DFT results

GAM predicts that the (1 0 0) surface plane of Ti2TaW2Mo4 (C2/m) (19.1 Å slab) has a density of states within about 0.2 eV of the Fermi level of 0.895 states/eV per atom. PBEsol gives a substitutional As impurity at the Sb site (5-fold site) in CuTi2Sb3 (P-4m2) (1 of 12 replaced) a substitution energy of -0.32 eV. PBEsol+SOC gives the (11-20) surface of LiErS2 (R-3m) (3.9 Å film) (remark: doubtful) a surface energy of 0.78 J/m². r2SCAN gives a neutral Si vacancy (site 2 of 2) in Hf3Si3N8 (C2) (28-atom cell) (remark: doubtful: the cell, or its vacuum, may be too small for this result) a net spin moment of the cell of 2 μB and a largest spin moment on one atom of 0.339 μB. GAM gives Cd2Zn2S3Te (R3m) (remark: doubtful: it includes the strain energy of another functional's geometry) a formation energy of -0.44 eV per atom. PBEsol+DMFT predicts that CoIn8 (P-62m) has a largest lasting moment of a d shell in the paramagnet of 0.196 μB, a largest instantaneous moment of a d shell of 1.381 μB and a mass enhancement of the quasiparticles of 1.183. PBEsol predicts that the (1 0 1) surface plane of rutile VO2 (4.8 Å slab) has a surface energy of 0.93 J/m². r2SCAN predicts that a neutral Au vacancy in BaAu3Bi3 (P63/m) (28-atom cell) has a mean outward shift of the defect site's first shell of neighbours of -0.056 Å and a largest shift of a host atom of 0.144 Å. N12 gives the neutral Th self-interstitial in ThS2 (Fm-3m) (in the sulfur-rich limit, using a cell of 48 atoms) a formation energy of 5.39 eV. LDA gives the (1 0 0) surface plane of Y3Sn7 (Cmmm) (6.5 Å slab) a work function of 3.84 eV. PBEsol predicts that RhAl6Ge2 (P-62m) (remark: without LO-TO splitting) has a highest zone-center phonon frequency of 329 cm⁻¹. r2SCAN predicts that a neutral Se monovacancy (site 1 of 2) in Pb3SSe2 (P2_1/m) (relative to the pure elements, supercell of 24 atoms) has a formation energy of 2.55 eV. PBEsol predicts that a substitutional In impurity at the Sn site (site 3 of 3) in AuCu7Sn8 (P2/m) (1 of 16 replaced) has a density of states within about 0.4 eV of the Fermi level of 0.325 states/eV per atom. PBEsol predicts that a neutral Sr-on-Rh antisite defect (site 3 of 3) in Sr2Rh4NiSb3 (P-4m2) (relative to the pure elements, supercell of 30 atoms) has a formation energy of 1.61 eV. PBEsol predicts that PdNi4S8 (F-43m) (remark: without LO-TO splitting) has a highest zone-center phonon frequency of 433 cm⁻¹. PBEsol predicts that HfCo4As2 (P4_2/mnm) has an elastic constant C13 of 149.0 GPa, an elastic constant C33 of 352.4 GPa, an elastic constant C44 of 100.2 GPa, a largest spin moment on one atom of 0.568 μB, a Poisson's ratio (Hill average) of 0.316 and a longitudinal speed of sound in a polycrystal of 5.536 km/s. PBEsol gives Sr4SSe3 (P2/c) a formation energy of -2.11 eV per atom. r2SCAN gives Al substituting for Li (site 1 of 3) in Li7TaO6 (R3) (1 in 14) a lattice constant a of 5.497 Å, a lattice constant c of 14.55 Å, a mean distance from the doped site to its 3 nearest neighbours of 1.941 Å and a change in volume per atom of -0.644 %. LDA gives the (10-10) surface of 2H-CuAlO2 (P63/mmc) (12.3 Å film) an ionization potential of 5.21 eV. BEEF-vdW gives the (10-10) surface plane of SrAu4CuGa2 (R-3m) (6.3 Å slab) (remark: doubtful: it includes the strain energy of another functional's geometry) a surface energy of 0.75 J/m². optB86b-vdW gives TiSi2C3 (Imm2) a mean electron effective mass of 0.39 electron masses. MACE-MPA-0 (machine-learned potential) predicts that BaSrYTaO6 (I-4) (remark: doubtful: the cell and its end members may not have kept one structure) has an energy of mixing from Ba2YTaO6 and Sr2YTaO6 in the I4/m structure of 5.690 meV/atom. PBEsol predicts that a substitutional Cr impurity at the vanadium site in Mg3VO4 (Cmmm) (1 of 4 replaced) has a net spin moment of the cell of 1 μB and a largest spin moment on one atom of 3.115 μB. r²SCAN-L predicts that NbCr2Se6 (C2/m) (remark: doubtful: it includes the strain energy of another functional's geometry) has a formation energy of -0.72 eV per atom.